First-principles data

tetragonal Co1 Cu3 Sc4 in #123, (110)-oriented surface, 8.9 Å thick layer by PBEsol → work function 3.59 eV
Cs2AgVS4 in Fddd, W substituting for V, 1 in 4 by DSH (remark: doubtful) → computed maximum bandgap in the neighbourhood of the Fermi energy 2.546 eV